DFT results

Compound, Symmetry, Theory, VB1–VB2 splitting [eV]
O6 Ra1 Sr5, C2/m, DFT (r2SCAN), 0.03
Cd1 Cs1 F5 Tl2, Immm, DFT (r2SCAN), 0.34
Mg2 O3 Zn1, Cmc21, DFT (r2SCAN), 0.01
Bi1 Fr1 Na2, Pmmn, r²SCAN+rVV10, 0.05